With r2SCAN, we obtain for LaYH4 [P4/mmm] (1 + 1 superlattice) a volume of 13 Å³ per atom.
Calculations on Zn3MgSe4 [#215] (keeping the MgZn3S4 lattice) with r2SCAN yield a mean electronic relative permittivity of 5.779, a long-wavelength refractive index (mean over directions) of 2.404 and a birefringence (extraordinary less ordinary index) of 0.000.
With r2SCAN, we obtain for Mo2RuNb [#123] a volume of 16 Å³ per atom.
With r2SCAN, we obtain for Ga2CS [#122] (-3.6% (100) biaxial strain, out-of-plane dimension fixed) a static dielectric constant of 11.
Calculations on InRh2Fe [#123] (ε_[100] = -1.5%, uniaxial) with PBEsol+DMFT yield a largest lasting moment of a d shell in the paramagnet of 3.004 μB and a largest instantaneous moment of a d shell of 3.130 μB.
Calculations on Gd2BiO2 [I4/mmm] with PBEsol+U yield a net magnetic moment of 2.8 μB per atom.
Calculations on CuMg2 [#194] with MS1 yield a density of states within about 0.2 eV of the Fermi level of 0.297 states/eV per atom.
With PBEsol, we obtain for Cu3Rb2KAs2 [#166] a hole mass (harmonic mean over directions) of 1.015 m_e, a shear modulus (Hill average) of 8.79 GPa, a Young's modulus (Hill average) of 23.60 GPa, an elastic constant C11 of 40.30 GPa, an elastic constant C12 of 12.74 GPa and an elastic constant C13 of 18.16 GPa.